Computed values

crystal; symmetry; theory; remark; result
hexagonal W3ReS8; P-6m2, #187; GFN1-xTB (tight binding); doubtful: it relaxed to a cell whose proportions differ from the given one's by over 8%; V/N 17 Å³/atom
tetragonal Pb2AlTaO6; P4/mmm, #123; DFT-LDA; -; "crystal density 10.02 g/cm3; mean nearest-neighbour distance 2.065 Å; a 3.919 Å; lattice constant c 7.749 Å; mean Al-site bond distance (CN = 6) 1.940 Å"